Computed values

harmonic transition-state theory on rev-vdW-DF2 gives the reaction Mo((CH3)3CN)2Cl2* → Mo((CH3)3CN)Cl2* + (CH3)3CN* on Mo(110) precovered with 2.3 (CH3)3CN per nm² (cell cross-section 1.75 nm^2) (remark: this method missed its lab check on clean surfaces' barriers; it may split as it lands; the barrier may be too high, as the path starts above the reactants' lowest state; may be too fast, as any rise to the separated fragments isn't counted) a log10(k_1/s⁻¹), forward step, T = 200 °C of -3.8, a log10(k_1/s⁻¹), forward step, T = 300 °C of -1.0 and a log10(k_1/s⁻¹), forward step, T = 400 °C of 1.0.
PBE0-D3(BJ)/SMD//B3LYP-D4 gives the aqueous cleavage of the Si-Ge bond of Si(GeH3)(OH)2-GeH3 (a cluster model of SiGe) by F⁻ (2 further explicit waters, etchant at 1 mol/L, associative path) (remark: this method missed its lab check) a Gibbs free energy of the reactant complex relative to the separated reactants at 25 °C of -3.3 kJ mol⁻¹, a ΔG of TS1 for Si-F bond formation at 25 °C with respect to the separate reactants of 26.5 kJ mol⁻¹, a ΔG for forming the first intermediate, an adduct, from the separate reactants at 25 °C of 12.3 kJ mol⁻¹, a ΔG(isolated reactants → transition state 2) for cleavage of the Si–Ge bond at 25 °C of 16.2 kJ mol⁻¹, a G(INT2) − G(separated reactants) at 25 °C (bond broken, new group on the center) of -3.7 kJ mol⁻¹ and a relative Gibbs energy of the third transition state (hydrogen transfer, 25 °C, separated reactants = 0) of 1.7 kJ mol⁻¹.
HSE06 on r2SCAN geometries gives an O atom (bonded to 3 In and 1 Ga; 2.63 Å from the defect) at an O vacancy (charge 0; the missing O was bonded to 2 In, 1 Ga and 1 Zn; nearest metals Zn at 1.7 Å, Ga at 1.7 Å, In at 2.4 Å, In at 2.4 Å and Ga at 3.3 Å) in amorphous indium gallium zinc oxide with an atomic ratio of In:Ga:Zn = 4:1:1 (remark: such values missed their lab check; a learned potential made the glass) a ¹⁷O quadrupolar coupling constant C_Q of 2.47 MHz.
RPBE ΔSCF on r2SCAN+rVV10 geometries predicts that a surface Ti atom (bonded to 10 Si, and to C of the adsorbate; 2.1 Å below the adsorbate-free surface's top heavy atom) beside reacted CF (split into C (on Si and Ti) and F (on Ti)) on bare C54-TiSi2(001) (coverage 0.64 per nm²) (remark: its lab check passed, but had no case like this; the thin slab distorts; the surface is metastable, as it has a lower form; other products may be lower) has a ΔBE(Ti 2p3/2) vs. the substrate peak of 0.32 eV.
harmonic transition-state theory on RPBE//rev-vdW-DF2 predicts that the reaction SiBr3Cl* → SiBr3* + Cl* on Si-terminated ZrSi2(021) (axes c < a < b) (remark: DFT didn't follow the whole path; the reactant is unbound in this method, so this means little) has a log10(k_1/s⁻¹), forward step, T = 200 °C of 7.0, a log10(k_1/s⁻¹), forward step, T = 300 °C of 8.0 and a log10(k_1/s⁻¹), forward step, T = 400 °C of 8.6.
HSE06 hybrid DFT gives the magnesium-tin pair (MgGa–SnGa) in monoclinic Ga2O3 (charge +1, spin 1/2, on the Ga site with 6 O at a mean 2.00 Å and the Ga site with 6 O at a mean 2.00 Å, about C1 symmetry, nucleus: O with 3 Ga at 1.85 to 1.93 Å, 2.76 Å from the atom with the most spin) an integrated p spin density inside the atomic PAW sphere of 0.029 electrons.
a collision-limit estimate on ωB97M(2)//PBE0-D3(BJ) predicts that the gas-phase reaction TiF(OMe)3 → TiF(OMe)2 + OMe (remark: not checked against measurements) has a common logarithm of an upper bound on the high-pressure-limit rate constant in s⁻¹ at 200 °C of -24.5, a common logarithm of an upper bound on the high-pressure-limit rate constant in s⁻¹ at 300 °C of -16.8 and a common logarithm of an upper bound on the high-pressure-limit rate constant in s⁻¹ at 400 °C of -11.4.
rev-vdW-DF2 predicts that an ordered monolayer of the carboxylic acid C19H38O2 (R-COOH → RCOO* + H*, R = octadecyl, H* on a surface anion) on bare GaN(10-10) surface (3.04 × 10¹⁴ molecules/cm², 1 per cell) (remark: this kind of calculation missed its lab check; such tilts were far too large) has an off-normal tilt of the molecular chains of 57 degrees.
rev-vdW-DF2 gives an ordered monolayer of the thiol C10H5F17S (R-SH → RS* + ½ H2, R = 1H,1H,2H,2H-perfluorodecyl) on bare Pd(111) (3.05 molecules per nm², 1 per cell) (remark: not checked against measurements; r2SCAN+rVV10's magnetism here may be an artefact) a per-molecule reaction energy ΔE_r (from the uncoated surface and gaseous reactant, ΔE_r < 0 favorable) of -2.20 eV, a reaction energy per unit area relative to the uncoated surface and gas-phase molecules (negative = favorable) of -6.7 eV/nm² and a substrate workfunction (WF) before SAM deposition of 5.57 eV.
DFT (PBEsol) predicts that the band of the antisymmetric Si-C stretch of CH3 bonded to Si (mixed with the Al-O stretch of OH bonded to two Al; 2 modes per cell) at the reacting site before the step O-SiMe3* + Al2Me6 → O-Al2Me5* + SiMe4 (earlier: SiMe3(NMe2) binds at O-H and loses NMe2 as HNMe2) on hydroxylated α-Al2O3(0001) surface with 15.3 bridging OH groups per nm² (supercell cross-section 1.4 nm²) (remark: not checked against measurements; rough, from few k-points) has an IR band intensity per simulation cell (sum over both field directions parallel to the surface) of 33 km/mol.
r2SCAN+rVV10 gives a bilayer of ZrSSe (S-Zr-Se from the bottom) in AbC BcA stacking (registry given bottom first, anions in caps) (remark: not checked against measurements) a VB edge position at Γ relative to E_vac on the upper side of -6.262 eV, a projected weight of the highest-energy valence band state on layer 1 from the bottom of 8 %, a projected weight of the highest-energy valence band state on layer 2 from the bottom of 92 %, an E_CBM at M w.r.t. the vacuum above the top surface of -5.367 eV, a fraction of the CBM state localized on layer 1 from the bottom of 70 % and a fraction of the CBM state localized on layer 2 from the bottom of 30 %.
harmonic transition-state theory on rev-vdW-DF2 predicts that the reaction Ta(NH3)Cp(CO)2* → Ta(NH2)Cp(CO)2* + H* on N-terminated ε-TaN(10-11) (remark: this method missed its lab check on barriers) has a log10 of the reverse rate coefficient in s⁻¹ per surface site at 300 °C, for unit coverages of the reacting species of -5.0.
r2SCAN+rVV10 predicts that V_O near the interfaces of SiO2 on polar-terminated GaN (1.1 Å into the amorphous SiO2 from interface 2, the N face, (000-1), of GaN against SiO2, total charge 0, reaction: Si-Si + HF → Si-F + H-Si) (remark: one path at one site in one model; more than one step, with one saddle converged; not checked against measurements) has a forward activation energy of 1.85 eV and a reverse energy barrier of 1.87 eV.
r2SCAN meta-GGA predicts that a suspended (100)-oriented film, 0.74 nm in thickness, of Ni2Si [No. 62] (18 atomic layers, symmetric Ni termination, as-cut d_12 = 0.63 Å to the subsurface Ni layer) (remark: not checked against measurements) has an E − E_bulk per atom at 0 K of 0.355 eV per atom and an effective surface energy γ_eff at 0 K (excess energy per nominal area) of 1.98 J m-2.
transition-state theory with Eckart tunneling on PBE0-D3(BJ)//ωB97X-D3(BJ) predicts that the gas-phase ligand exchange Nb(N(CH3)2)5 + Al(CH3)3 → Nb(N(CH3)2)4(CH3) + Al(N(CH3)2)(CH3)2 (remark: not checked against measurements; overstated, as the saddle lies below the reactants) has a log₁₀ of the second-order rate constant (cm³ molecule⁻¹ s⁻¹) in the infinite-pressure limit at 100 °C of -16.7, a log₁₀ of the second-order rate constant (cm³ molecule⁻¹ s⁻¹) in the infinite-pressure limit at 200 °C of -16.9, a log₁₀ of the second-order rate constant (cm³ molecule⁻¹ s⁻¹) in the infinite-pressure limit at 300 °C of -17.0 and a log₁₀ of the second-order rate constant (cm³ molecule⁻¹ s⁻¹) in the infinite-pressure limit at 400 °C of -17.1.
r2SCAN meta-GGA gives an O atom (bonded to 2 In and 1 Zn; 3.70 Å from the defect) at interstitial H (charge -1; as H on metal; nearest metals Zn at 1.7 Å, In at 2.0 Å, Ga at 3.0 Å, In at 3.3 Å and Zn at 3.4 Å) in amorphous indium gallium zinc oxide with an atomic ratio of In:Ga:Zn = 3:2:1 (remark: such values missed their lab check; a learned potential made the glass; usually not the lowest form at this charge; includes a lasting rearrangement of the glass) a ¹⁷O quadrupolar coupling constant C_Q of 4.56 MHz and a quadrupolar asymmetry of 0.28.
LAK on r2SCAN geometries predicts that a Ga atom (bonded to 4 O; 3.22 Å from the defect) at an O vacancy holding one H (charge +1; as H on metal; the missing O was bonded to 1 Ga and 2 Zn; nearest metals Zn at 1.6 Å, Zn at 1.9 Å, Ga at 2.8 Å, Ga at 3.2 Å and Ga at 3.4 Å) in amorphous Ga-Zn oxide (Ga:Zn = 1:1) (remark: such values missed their lab check; a learned potential made the glass; includes a lasting rearrangement of the glass) has a nuclear quadrupole coupling constant C_Q of ⁷¹Ga of 15.6 MHz.
HSE06 hybrid DFT gives an N vacancy with added O near the interface of Si3N4 on the polar faces of GaN (1.5 Å into the amorphous Si3N4 from interface 1, the Ga face, (0001), of GaN against Si3N4) (remark: one site in one model) a net spin magnetic moment in charge state -1 of 0.00 μB, a d_min of the O atom (bond to Si, q = -1) of 1.608 angstrom and a partial charge of the oxygen atom from intrinsic atomic orbitals, charge state -1 of -0.92 e.
HISS + transition-state theory with a kT/h prefactor gives a regular Al-O bond near the interface of Al2O3 on 4H-SiC(0001) (1.3 Å into the amorphous Al2O3 from interface 1, the Si face, (0001), of 4H-SiC against Al2O3, total charge 0, reaction: among the atoms of Al-O + HF, a step that breaks O-H and forms O-H) (remark: one path at one site in one model; a more direct path may be much lower; not checked against measurements) a log10 k_f (k_f in s⁻¹, ZPE-corrected) at 125 °C of -0.3, a log10 k_f (k_f in s⁻¹, ZPE-corrected) at 400 °C of 5.3, a base-10 logarithm of the reverse rate constant (s⁻¹) including zero-point energy at 125 °C of 4.7 and a base-10 logarithm of the reverse rate constant (s⁻¹) including zero-point energy at 400 °C of 8.3.
HSE06 hybrid DFT predicts that the magnesium-vacancy pair (MgB–VN) in c-BN (charge +1, spin 1/2, about C3v symmetry, nucleus: B with 4 N at 1.54 to 1.61 Å, 2.37 Å from the atom with the most spin, mean of 6 alike) has a nuclear quadrupole coupling constant of ¹¹B of 0.80 MHz, a η_EFG of 0.27, a Voronoi spin population of the atom of 0.007 electrons, a s-projected spin magnetization within the atom's PAW sphere of 0.001 electrons and an integrated p spin density inside the atomic PAW sphere of 0.005 electrons.
LAK on r2SCAN geometries gives an In atom (with a share of the trapped electrons; neighbours O at 2.06, 2.11 and 2.13 Å; nearest metal Ga at 2.64 Å; 5.34 Å from the defect) at interstitial H (charge -1; as a hydroxyl; nearest metals In at 2.5 Å, In at 2.7 Å, In at 2.7 Å, In at 2.7 Å and In at 2.8 Å) in amorphous In-Ga oxide (In:Ga = 2:1) (remark: such values missed their lab check, which had only other elements; a learned potential made the glass; metals trap two of the electrons, and in HSE06 such forms are almost never as stable as charge +1; includes a lasting rearrangement of the glass) a nuclear quadrupole interaction constant C_Q(¹¹⁵In) of 355 MHz and a quadrupolar asymmetry of 0.13.
transition-state theory with Eckart tunneling on CCSD(T)//ωB97X-D3(BJ) predicts that the gas-phase reaction HfI4 + PH3 → Hf(PH2)I3 + HI (remark: the same calculation in ωB97M-V missed its lab check on rates; its basis overbinds saddles with such heavy atoms, so the barrier is probably too low) has a log₁₀ of the second-order rate constant (cm³ molecule⁻¹ s⁻¹) in the infinite-pressure limit at 100 °C of -32.5, a log₁₀ of the second-order rate constant (cm³ molecule⁻¹ s⁻¹) in the infinite-pressure limit at 200 °C of -28.3, a log₁₀ of the second-order rate constant (cm³ molecule⁻¹ s⁻¹) in the infinite-pressure limit at 300 °C of -25.5 and a log₁₀ of the second-order rate constant (cm³ molecule⁻¹ s⁻¹) in the infinite-pressure limit at 400 °C of -23.5.
TASK gives a silicon vacancy near the interface of SiO2 with the two polar faces of 4H-SiC in model 4 (SiC side of interface 2 between C-face 4H-SiC(000-1) and SiO2, depth 1.3 Å, site with bonds to 4 C) (remark: one site in one model; a metastable level in HSE06; the defect moves or rebonds away from this site; includes a wider rearrangement of the stack; its rebonding leaves an atom further out short of a bond; not converged with the cell's size; the same calculation in HSE06 missed its lab check) a +1/0 CTL referenced to the 4H-SiC VBM of 2.30 eV.
r2SCAN meta-GGA gives O interstitial near the SiO2–Si(110) interface (Δz = 1.2 Å into Si from interface 2, 2 Si bonded in the 0 state, 2 Si in the -2 state) (remark: one site in one model; one charge is only metastable; its rebonding leaves an atom further out short of a bond; the same calculation in HSE06 missed its lab check) a thermodynamic transition level ε(0/-2) relative to the Si valence band maximum of 2.11 eV.